Computed values

compound & symmetry & case & theory & remark & result \\
\hline
HfO2 & Pca21 & F on O's site next to Y on Hf's site, charge +1, spin 1/2, on the O site with 3 Hf at a mean 2.10 Å, about C1 symmetry, nucleus: O with 3 Hf at 2.09 to 2.17 Å, 2.7 Å from the atom with the most spin & hybrid DFT (HSE06) & the electron may be partly the host's own & smallest-magnitude principal value of the ¹⁷O hyperfine tensor 0.23 MHz; oxygen-17 hyperfine interaction tensor eigenvalue with the middle absolute value 0.49 MHz; largest-magnitude principal value of the ¹⁷O hyperfine tensor -22.3 MHz; core spin-polarisation contribution to A_iso(¹⁷O) 6.28 MHz \\
pristine (111) facet of Pt & - & ordered monolayer of the phosphonic acid C12H27O3P (R-PO(OH)2 → RPO3H* + ½ H2, R = dodecyl), molecular coverage 5 nm⁻², 1 per periodic cell & optB88-vdW on rev-vdW-DF2 geometries & this kind of calculation missed its lab check; such changes were mostly too negative; noisy by about 0.05 eV; includes a rearrangement of the surface & coating-induced work function change -2.30 eV \\
Ta(CH3)Cl4···In(CH3)2Cl product complex formed by gas-phase ligand exchange between TaCl5 and In(CH3)3 & - & S = 0 & r2SCAN-D4//ωB97X-D3(BJ) & not checked against measurements & enthalpy relative to the separated reactants at 298 K -110.3 kJ/mol \\
pristine monoclinic ZrO2(-111) & - & O atom (bonded to H and O, and to Zr of the surface; donating an H bond to O) of intact adsorbed H2O2, coverage = 0.75/nm2 & PBEsol ΔSCF on r2SCAN+rVV10 geometries & its lab check passed, but had no case like this; at best metastable, as a reacted form is lower; less sure, as electrons probably drifted into a level that the hole pulls down & EB(O 1s) (adsorbate-free surface E_vac = 0, calibrated to one experimental line) 538.56 eV; XPS chemical shift of O 1s from the substrate component 3.22 eV \\
oxygen vacancy in amorphous In–Ga–Zn–O (In:Ga:Zn = 4:1:1) & - & - & HSE06 (relaxed in HSE06) & a learned potential made the glass; not checked against measurements; the RPA puts such levels lower in energy; some of its traps are shallow in r2SCAN, and may ionise in a larger cell; leaves out sites that trap nothing; at some sites another trap is over 1 eV lower & σ[ε(+2/0)] over sites, any downhill hops included for each charge state 0.28 eV \\
SiC & P63mc & recoil event initiated on the carbon sublattice, 4H, one of the inequivalent sites, 4 bonds to Si, 192-atom cell, T = 0 K, recoil ~3° off [000-1], 3° off the vector to a bonded neighbor, impact parameter b = 0.1 Å for Si lying 1.9 Å ahead, E_PKA = 97.2 eV, single run & HSE06 on r2SCAN geometries & not checked against measurements; run without spin, though a magnetic state lies lower & excess energy of the relaxed damaged cell over the undamaged cell 17.89 eV \\
O2 on an initially clean (100) surface of TaC & - & 0.78 intact molecules per nm² & r2SCAN+rVV10 & at best metastable, as a reacted form is lower in r2SCAN+rVV10 & net QTAIM charge of the adsorbate -1.15 e; work function change upon adsorption 0.54 eV; absolute Hirshfeld spin moment of the adsorbate 0.00 μB \\
interstitial-type H defect near the boundary of non-crystalline Al2O3 on non-crystalline SiO2 & - & site in a-Al2O3 at 3.0 Å from interface no. 1, bound to 1 O in the +1 state and to 2 Al in the -1 state & hybrid DFT (HSE06) & one site in one model & net spin moment, q = -1 0.00 μB; distance from the H atom to its nearest bonded neighbor, Al, in the -1 charge state 1.752 Å; intrinsic atomic orbital (IAO) partial charge of H in charge state -1 -0.25 e \\
N_O with added H near the a-HfO2/a-InGa3Zn2O8 interface & - & distance from interface 1 into the amorphous InGa3Zn2O8: 2.3 Å & DFT (r2SCAN) & one site in one model; includes a wider rearrangement of the stack; not checked against measurements & binding energy of H relative to interstitial H at 4.9 Å into the amorphous InGa3Zn2O8, positive for bound, EF at the a-InGa3Zn2O8 CBM 1.32 eV \\
amorphous indium gallium zinc oxide with an atomic ratio of In:Ga:Zn = 2:1:1 & - & Zn atom (bonded to 5 O; 3.92 Å from the defect) at an O vacancy holding one H (charge -1; as H on metal; the missing O was bonded to 1 Ga and 2 Zn; nearest metals Zn at 1.6 Å, Ga at 1.6 Å, Zn at 2.6 Å, Zn at 2.7 Å and Zn at 3.4 Å) & DFT (r2SCAN) & not checked against measurements; a learned potential made the glass; it may ionize in a larger cell; metals trap two of the electrons, and in HSE06 such forms are almost never as stable as charge +1; without the cell's charged background, about 0.2 eV higher per unit of positive charge; with the core hole its sign may differ & initial-state chemical shift of the Zn 1s binding energy from its mean in the defect-free film -0.01 eV; Zn 1s binding energy shift without final-state effects, relative to the same atom in the absence of the defect -0.03 eV \\
reaction Mo((CH3)3CN)2(N(CH3)2)2* → Mo((CH3)3CN)(N(CH3)2)2* + (CH3)3CN* on Mo(321) precovered with 3.0 N(CH3)2 per nm² & - & slab area 1.67 × 10⁻¹⁴ cm² per cell & r2SCAN+rVV10//rev-vdW-DF2 & the same calculation in rev-vdW-DF2 missed its lab check on clean surfaces' barriers; the saddle has no imaginary mode on a rigid slab; it binds differently on the clean surface; the clean surface's value is doubtful & ΔEa,app (covered − clean), with gas-phase reference states 5.13 eV \\
CH2C(CH2)N adsorbed on the Al-terminated NiAl(100) surface & - & - & optB88-vdW//rev-vdW-DF2 & the same calculation in rev-vdW-DF2 missed its lab check & E_f [CH4(g)/NH3(g)/H2(g) reference] 0.49 eV \\
amorphous indium gallium zinc oxide with an atomic ratio of In:Ga:Zn = 1:3:2 & - & Ga atom (neighbours O at 1.86, 1.88 and 1.92 Å; H at 1.57 Å; nearest metal Zn at 2.85 Å; 1.57 Å from the defect) at an O vacancy holding two H (charge 0; as two H on metals; the missing O was bonded to 2 Ga and 2 Zn; nearest metals Zn at 1.9 Å, Ga at 2.0 Å, Ga at 2.1 Å, Zn at 2.4 Å and Zn at 3.4 Å) & r2SCAN ΔSCF & not checked against measurements; a learned potential made the glass & Ga 2p core-level shift (CLS) from the mean Ga binding energy in the pristine film 0.15 eV \\
C2H6 adsorbed on hydroxylated wurtzite ZnO(0001), with 5.6 bridging OH per nm² & - & coverage 0.92 per nm², intact & HSE06-D3//r2SCAN+rVV10 & not checked against measurements; the slab has an unscreened polarization field & adsorption energy (negative if bound) -0.33 eV \\
amorphous indium gallium zinc oxide with an atomic ratio of In:Ga:Zn = 2:1:2 & - & O atom (bonded to 2 In and 1 Ga; to 3 In and 1 Ga without the defect; 2.75 Å from the defect) at an O vacancy (charge +2; the missing O was bonded to 2 In, 1 Ga and 1 Zn; nearest metals Ga at 2.1 Å, Zn at 2.4 Å, In at 2.4 Å, In at 2.7 Å and Ga at 3.0 Å) & DFT (r2SCAN) & such values missed their lab check; a learned potential made the glass; includes a lasting rearrangement of the glass & ¹⁷O NMR quadrupolar coupling parameter C_Q 3.20 MHz; asymmetry ηQ of the quadrupole coupling tensor 0.45 \\
zinc-blende GaP & F-43m & Sb on Ga's site, charge -1, spin 1/2, about C3v symmetry & hybrid DFT (HSE06) & - & net spin magnetization summed over all Ga sites 0.20 electrons; net spin magnetization summed over all P sites 0.47 electrons; net spin magnetization summed over all Sb sites 0.34 electrons \\
pristine (0001) facet of Ru & - & ordered monolayer of the phosphonic acid C6H2F5O3P (R-PO(OH)2 → RPO3H* + ½ H2, R = pentafluorophenyl), molecular coverage 3.17 nm⁻², 2 per periodic cell & BEEF-vdW on rev-vdW-DF2 geometries & this kind of calculation missed its lab check; such changes were mostly too negative & coating-induced work function change -0.58 eV \\
AlN & - & Sr_Al, charge +2, spin 3/2, about Cs symmetry, nucleus: Al with 4 N at 1.87 to 1.92 Å, 1.92 Å from the atom with the most spin & hybrid DFT (HSE06) & the ground state is unsure & aluminum-27 nuclear quadrupole coupling eQV_zz/h 7.81 MHz; asymmetry of the EFG tensor 0.02; spin density integrated over the atom's Voronoi cell -0.005 electrons; site-projected net spin of s character (PAW sphere) -0.003 electrons; PAW-sphere p spin population of the atom -0.006 electrons; d-projected spin magnetization within the atom's PAW sphere 0.003 electrons \\
isolated slab with 6 metal-atom layers built from bulk ferroelectric Pca21 HfO2 in the (010) orientation & - & 2×1 surface supercell, polar axis c, bare, 1 Ti on the Hf sublattice per 53 Å² cell, dopants in the middle layers & r2SCAN+rVV10 & not checked against measurements; its sign can depend on which middle layer the dopants took & change in the vacuum-level step ΔE_vac due to doping (high-E_vac minus low-E_vac surface, labeled before doping) 0.02 eV \\
N vacancy with added 2 H near the interface of pseudomorphic Al0.25Ga0.75N on GaN(0001) & - & d = 1.6 Å into GaN, interface 1: Ga-polar GaN(0001)/Al0.25Ga0.75N & DFT (r2SCAN) & one site in one model; one charge is only metastable; the same calculation in HSE06 missed its lab check & +1/0 trap level above the GaN valence band edge 2.74 eV; +1/-1 trap level above the GaN valence band edge 2.65 eV; 0/-1 trap level above the GaN valence band edge 2.56 eV \\
H transfer to the surface (SiH3Cl* → SiH2Cl* + H*) on the Si-terminated (112) slab of tetragonal WSi2 with a preadsorbed O layer of 12.9 atoms nm⁻² & - & slab area 1.24 × 10⁻¹⁴ cm² per cell & optB88-vdW//rev-vdW-DF2 & the same calculation in rev-vdW-DF2 missed its lab check on clean surfaces' barriers; the surface itself rearranges; it may split as it lands; may include a further rebuilding of the surface & intrinsic activation energy of the surface step, from the adsorbed reactant 1.30 eV \\
the reaction cyclo[C(CHCH)CHCHCHCH]* → CHCHCHCHCCHCH* on Rh(100) & - & - & rev-vdW-DF2 & - & stretched C–C distance of the dissociating bond in the transition state 2.01 Å; TS imaginary mode frequency with a frozen slab (absolute value) 400 cm⁻¹; q_Bader(ads) at the TS -0.54 e; zero-point energy contribution to the forward activation barrier -0.07 eV \\
Ge & - & S_Ge–Vac_Ge pair, net magnetization 0 μB (q = 0), 1 μB (q = -1) & HISS & the spin is unsure; such values missed their lab check & lattice relaxation energy in charge state 0, starting from the relaxed structure of charge state -1 0.10 eV; SHR in charge state 0, from the geometry of charge state -1 9.8; effective phonon frequency ħΩ for charge state 0 in the 0/-1 configuration coordinate diagram 10 meV; lattice relaxation energy in charge state -1, starting from the relaxed structure of charge state 0 0.13 eV; SHR in charge state -1, from the geometry of charge state 0 12; effective phonon frequency ħΩ for charge state -1 in the 0/-1 configuration coordinate diagram 11 meV \\
gaseous SiCl2(NCMe) & - & name: (acetonitrile)dichlorosilicon & binary-encounter-Bethe (BEB) theory on G0W0 levels//ωB97X-D3(BJ) & not checked against measurements & total ionization cross section at an incident electron energy of 70 eV 17.6 Å²; total ionization cross section at an incident electron energy of 100 eV 16.7 Å²; total ionization cross section at an incident electron energy of 200 eV 12.8 Å²; total ionization cross section at an incident electron energy of 500 eV 7.29 Å²; total ionization cross section at an incident electron energy of 1000 eV 4.37 Å² \\
one additional B atom incorporated in an amorphous Ti37Al27C36 matrix & - & in one cell, at the most stable site, with nearby atoms C 1.55, C 1.63, Ti 2.19, Al 2.32, Al 2.33, Ti 2.33, Ti 2.48 Å away & DFT (r2SCAN) & a learned potential made the glass & q_Bader(B) 0.22 e; approximate partial volume of B -0.8 Å³; maximum atomic displacement in the host (occurring for Ti) 1.06 Å \\
amorphous gallium-zinc oxide (1:2 Ga:Zn) & - & Ga atom (with a share of the trapped electrons; neighbours O at 1.87, 1.89 and 1.93 Å; nearest metal Zn at 2.43 Å; 4.1 Å from the defect) at interstitial H (charge -1; as a hydroxyl; nearest metals Ga at 2.3 Å, Zn at 2.4 Å, Zn at 2.6 Å, Zn at 2.7 Å and Zn at 3.0 Å) & LAK on r2SCAN geometries & such values missed their lab check; a learned potential made the glass; metals trap two of the electrons, and in HSE06 such forms are almost never as stable as charge +1; includes a lasting rearrangement of the glass & ⁷¹Ga QCC (C_Q) -15.9 MHz; asymmetry ηQ of the quadrupole coupling tensor 0.80 \\
HfSiO4 & I41/amd & La on Hf's site next to Si on Hf's site, charge -2, spin 1/2, about C1 symmetry, nucleus: La with 8 O at 2.29 to 2.46 Å, part of the defect, 3.29 Å from the atom with the most spin & r2SCAN on HSE06 geometries & - & spin density integrated over the atom's Voronoi cell 0.002 electrons \\
substitutionally Nb-doped HfS2 (P-3m1, 2.08% of Hf sites, 3.1×10²⁰ cm⁻³) & - & bulk layered crystal, periodic array of neutral dopants, at the undoped r2SCAN+rVV10 lattice, site symmetry 2/m, no spin-orbit coupling & r2SCAN on r2SCAN+rVV10 geometries & not checked against measurements; another form is close in energy, and other methods may prefer it & calculated E − E_VBM of the second-lowest majority-spin impurity band in the gap, band average 1.24 eV; calculated minimum energy of the second-lowest majority-spin defect band within the gap, measured from the valence-band edge 1.10 eV; calculated top of the second-lowest majority-spin impurity band in the gap above the valence band edge 1.34 eV; occupation fraction of the 2nd-lowest majority-spin gap-state band 0.0 %; fraction of the second-lowest majority-spin impurity band in the gap localized on Nb 53 %; contribution of the neighbors of Nb to the second-lowest majority-spin impurity band in the gap 14 % \\
gaseous Hf(NiPr2)(OMe)3 & - & name: (diisopropylamido)trimethoxohafnium & binary-encounter-Bethe (BEB) theory on Hartree-Fock orbitals with an ωB97M-V threshold & not checked against measurements & total ionization cross section at an incident electron energy of 50 eV 31.8 Å²; total ionization cross section at an incident electron energy of 70 eV 34.4 Å²; total ionization cross section at an incident electron energy of 100 eV 34.1 Å²; total ionization cross section at an incident electron energy of 200 eV 27.7 Å²; total ionization cross section at an incident electron energy of 500 eV 16.5 Å²; total ionization cross section at an incident electron energy of 1000 eV 10.1 Å² \\
cubic Y2O3 & - & yttrium-vacancy-assisted migration of yttrium-site zinc, path: the lowest for long-range travel, charge -4 & DFT (PBEsol) & the pair may not be bound; not checked against measurements & activation energy for migration 2.30 eV \\
the aqueous cleavage of the Si-O bond of SiH(GeH3)2-OH (a cluster model of SiGe) by OH⁻ & - & 3 further explicit waters, etchant at 1 mol/L, associative path & ωB97M-V/SMD//B3LYP-D4 & this method missed its lab check; the change with temperature is unreliable & activation free energy at 80 °C (largest rise from the reactants or any earlier minimum) 56.9 kJ/mol; lg(k/s⁻¹) per bond from Eyring theory at 80 °C and c(etchant) = 1 mol/L 4.4 \\
heavily Ti-doped Si3Ge (P-4m2) with 2.08% substitution on the Si sublattice (7.5×10²⁰ cm⁻³) & - & ordered alloy, periodic array of neutral dopants, site beside 2 Si and 2 Ge, at the undoped r2SCAN lattice, no spin-orbit coupling & HSE06 on r2SCAN geometries & not checked against measurements & Ec(0.33 of Γ→Z) − E_CBM in the undoped host 0.179 eV; variation with doping of Ec − E_CBM for the valley at 0.33 of the way from Γ to Z -0.089 eV \\